compound; space group; system; theory; remark; result; observed
BInNSb; R3m; -; PBE; -; density of electronic states g(E) within roughly 0.4 eV on either side of the Fermi level 0.137 states/eV per atom; -
AgF2Li; P63/mmc; -; PBE; doubtful: it includes the strain energy of another functional's geometry; formation energy per atom -1.89 eV per atom; -
wurtzite HgTe; P63mc; -; r2SCAN; -; "D_calc 7.648 g/cm³; ⟨d_NN⟩ 2.848 Å; lattice constant a 4.644 Å; cell parameter along the c axis 7.629 Å; Te–neighbour distance averaged over the 4 closest atoms 2.850 Å"; HgTe (coloradoite, F-43m): density 8.07 g/cm³ (natural mineral, specific gravity)
Sc2TaNbAuAg; Cm; 2 + 2 superlattice; PBE; -; formation energy per atom -0.10 eV per atom; -
NbO8TaY2; P1; 2/2 SL; PBE0@PBE; -; calculated band gap E_g 5.55 eV; -
ordered Ba1.5Sr0.5Bi; Immm; -; PBE; -; density of electronic states g(E) within roughly 0.4 eV on either side of the Fermi level 0.522 states/eV per atom; -
CoCu2Sn; Cmcm; -; SevenNet-0 (machine-learned potential); -; V/N 13.9 Å³ per atom; -
PbI2 (plumbous iodide); -; atomically thin sheet, bilayer, parallel stacking, I above subsurface I; r2SCAN+D3(BJ); -; E_vac − E_VBM 6.52 eV; -